* hexagonal lanthanum oxide, Ge-on-La substitution complexed with a Si-on-La substitution, charge +1, spin 1/2, about C1 symmetry, nucleus: Si with 4 O at 1.64 to 1.67 Å and 2 La at 3.24 to 3.25 Å, part of the defect, 3.73 Å from the atom with the most spin: DD-PBE0 on HSE06 geometries (remark: this charge is never the stable one; the isotropic part lacks core polarization) A_iso(²⁹Si) -0.36 MHz, b(²⁹Si) (A∥ = a + 2b) -0.36 MHz
* 4H-silicon carbide, B-on-Si substitution complexed with a Cl-on-C substitution, 4H polytype, charge +1, spin 1/2, on the hexagonal site of C and the quasi-cubic site of Si, about C1 symmetry, nucleus: Si with 4 C at 1.89 to 1.91 Å and 1 Si at 2.64 Å, 2.64 Å from the atom with the most spin: HSE06 hybrid DFT (remark: the isotropic part lacks core polarization) A_iso(²⁹Si) -2.08 MHz, b(²⁹Si) (A∥ = a + 2b) -1.46 MHz
* hafnon (hafnium silicate), P-on-Si substitution complexed with a P-on-Si substitution, charge +1, spin 1/2, about C1 symmetry, nucleus: Si with 4 O at 1.62 to 1.63 Å, 5.51 Å from the atom with the most spin: PBEsol on HSE06 geometries (remark: this charge is never the stable one; the isotropic part lacks core polarization) A_iso(²⁹Si) -2.39 MHz, b(²⁹Si) (A∥ = a + 2b) -0.22 MHz
* c-silicon, substitutional Au atom complexed with a substitutional Bi atom, charge +1, spin 3/2, about C3v symmetry, nucleus: Si with 3 Si at 2.34 Å and 1 Au at 2.41 Å, 2.41 Å from the atom with the most spin, mean of 3 alike: r²SCAN on HSE06 geometries (remark: the ground state is unsure; the isotropic part lacks core polarization) A_iso(²⁹Si) -24.9 MHz, b(²⁹Si) (A∥ = a + 2b) -10.3 MHz